BaCuO2 [P4/mmm], neutral Ba vacancy, 32-atom cell, from the pure elements
functional: HSE06
remark: doubtful: it includes the strain energy of another functional's geometry
E_form: 7.75 eV